Zr2PtGa2 (C2/m); r²SCAN; electron occupation of the 4d subshell per zirconium atom 2.9; E_F-referenced center of mass of the occupied Zr 4d partial DOS -1.97 eV; electron occupation of the 5d subshell per platinum atom 8.8; E_F-referenced center of mass of the occupied Pt 5d partial DOS -4.00 eV; electron occupation of the 4s subshell per gallium atom 1.1; E_F-referenced center of mass of the occupied Ga 4s partial DOS -6.90 eV
LiBaPrO3 (P21/m); HSE (remark: 4f levels left out); computed energy gap 4.1 eV
GaYSrS4 (P2_1/m); HSE; computed energy gap 2.6 eV
NiRh2Sb (I4/mmm); r²SCAN; magnetization M 0.0 μB per atom
Nb3SI4Br3 (P3m1); r²SCAN+rVV10 shifted to the HSE06 gap; ordinary index n_o at 589 nm (E ⊥ c) 2.77; index of refraction for c-polarized light (589 nm) 2.89
Ga2PdCa2 (C2/m); r²SCAN; hyperbolic spectral bandwidth Δ(ħω) 0.00 eV; mean interband ε″ (800–2500 nm) 38
C16H14Cl2CuN4S2 (P2_1/c); r²SCAN+rVV10; V/N 11 A^3/atom
In2ZnRh2Mg5 (P4/mbm); r²SCAN; principal component of the electric field gradient at the indium site -18.6 ×10²¹ V/m²; electric field gradient asymmetry η at the indium nucleus 0.18; abs(C_Q) for In 346 MHz; highest In NQR frequency 57.6 MHz
NpSc2K2O6 (C2/m); r²SCAN; absolute value of the spin moment μ_S at the Np site (SOC included) 2.42 μB
Co4MgB4 (Cmme); r²SCAN; ΔH_f -0.3 eV per atom
Ta3O7F (Cmmm); r²SCAN; hole eff. mass (b direction) 2.0 m_0; a-axis hole mass m_h,a 3.6 m_0; hole effective mass along the c axis 3.7 m_0
Ti2PdS4 (C2/m); r²SCAN; ΔH_f -1.3 eV per atom
InZrRu2 (Fm-3m); r²SCAN; electron occupation of the 5p subshell per indium atom 2.1; E_F-referenced center of mass of the occupied In 5p partial DOS -2.87 eV
C2H8Cl5Hg2N (P2_1/c); r²SCAN+rVV10; valence-band hole effective mass at an angle of 5° to c 1.7 m_0; hole eff. mass (b direction) 3.7 m_0; hole effective mass at 5° from the a* axis 5.9 m_0
ReAgO2F4 (P-42_1m); r²SCAN+rVV10; energy separation between the two highest valence bands 0.00 eV
Ga3Cu4MgLa2 (P-4m2); r²SCAN; electron occupation of the 5d subshell per lanthanum atom 2.3; E_F-referenced center of mass of the occupied La 5d partial DOS -2.15 eV; electron occupation of the 4f subshell per lanthanum atom 0.1; E_F-referenced center of mass of the occupied La 4f partial DOS -1.69 eV; electron occupation of the 3d subshell per copper atom 9.7; E_F-referenced center of mass of the occupied Cu 3d partial DOS -3.19 eV